DFT results

HSE06 gives Mn2IrZn2PtAl2 [P-4m2] a net magnetization of 1.02 μB per atom.

PBEsol+SOC gives FeGaZn [Pmmm] a net magnetization of 0.33 μB per atom.

WC gives MnCu2Ga [F-43m] a net magnetization of 0.84 μB per atom.

WC predicts that PbVGe [P3112, no. 151] (remark: doubtful: the smearing may have much effect on the result) has a net magnetization of 0.07 μB per atom.

WC predicts that AlMn [Pm-3m, no. 221] (uniaxial strain ε = -1.5% along [111]) has a net magnetization of 0.93 μB per atom.

PBEsol+SOC gives Ni2FeAlC [P4/mmm, no. 123] a net magnetization of 0.21 μB per atom.

LDA+U gives MnLiKO2 [C2/m, no. 12] (AFM, alternating (010) planes) a net magnetization of 0.00 μB per atom.

r²SCAN gives FeCoCd [P63/mmc] a net magnetization of 1.50 μB per atom.

LDA gives VF3 [C2/m, no. 12] a net magnetization of 0.50 μB per atom.

rMS-RPBEl predicts that Al4CoFe3 [P4/mmm, no. 123] has a net magnetization of 0.22 μB per atom.

HSE06 gives FeCo6Ga3 [P21/m] a net magnetization of 1.21 μB per atom.

r²SCAN gives Pd4ZrV2Ge2Si2 [Immm, no. 71] a net magnetization of 0.40 μB per atom.

HSE06 predicts that alpha-VSr2O4 [I4/mmm, no. 139] has a net magnetization of 0.14 μB per atom.

optB88-vdW+U gives Cu4SmLaMg2 [P-6m2, no. 187] a net magnetization of 0.76 μB per atom.

PBEsol predicts that GaNi2Co [P4/mmm, no. 123] (-3% (001) biaxial strain, out-of-plane dimension fixed) has a net magnetization of 0.43 μB per atom.

HISS gives Ni2Pt2Co3Ru [P-4m2, no. 115] (P = 4 GPa) a net magnetization of 1.38 μB per atom.

MS-B86bl predicts that beta-USi2 (ε_biax = +3% in the (10-10) plane) has a net magnetization of 0.63 μB per atom.

PBEsol predicts that CrRb3S4 [I-43m, no. 217] has a net magnetization of 0.12 μB per atom.

r²SCAN gives V2Fe3Sn3 [Pmmm] a net magnetization of 0.98 μB per atom.

PBEsol predicts that ScTiCu4 [P4/mmm] has a net magnetization of 0.05 μB per atom.

PBEsol gives FeCo2Ni9 [P4/mmm] (at 4 GPa) a net magnetization of 0.95 μB per atom.

BLYP predicts that Pd5Co [Cmmm, no. 65] has a net magnetization of 0.60 μB per atom.

PBEsol gives Co2SrO3 [Cmmm, no. 65] (shear strain of +3.38% between the [001] and [010] directions) (remark: doubtful) a net magnetization of 0.45 μB per atom.

mBEEF gives NiPd [Cmcm, no. 63] (AFM, alternating (001) planes) a net magnetization of 0.00 μB per atom.

PBEsol gives TiPt2Al4 [R-3m] a net magnetization of 0.10 μB per atom.

PBEsol gives InAu2Ti3 [P4/mmm, no. 123] (P = 16 GPa) (remark: doubtful) a net magnetization of 0.00 μB per atom.

EV93 gives CrV2ZrC4 [R3m, no. 160] a net magnetization of 0.20 μB per atom.

r²SCAN gives CuNiCo2 [P4mm, no. 99] a net magnetization of 1.06 μB per atom.

TASK predicts that Mn4PdFe [Amm2] has a net magnetization of 2.89 μB per atom.

r2SCANh predicts that InMn2CuS4 [I-42m, no. 121] has a net magnetization of 0.00 μB per atom.

PBEsol+SOC gives B19 TiAu [Pmma] (-1.5% uniaxial strain along [010]) (remark: doubtful: the result may owe much to the strain of another method's geometry) a net magnetization of 0.40 μB per atom.

HSE06 gives Pb2FeBiO6 [Fm-3m] a net magnetization of 0.50 μB per atom.